{"compound": "Nb2CaO4", "space_group": "Pnma", "method": "HSE06 hybrid DFT", "theoretical bandgap energy [eV]": 0.29}